Calculations on molybdenum substituted for silicon at the (110) twin boundary in MnP-structured NiSi (on a Si site at a distance of 1.0 Å from the grain boundary plane, 1 solute atom per 0.68 nm² of boundary) with DFT-r2SCAN (remark: not checked against measurements) yield a segregation energy from a substitutional site in bulk NiSi (negative if bound) of -0.47 eV.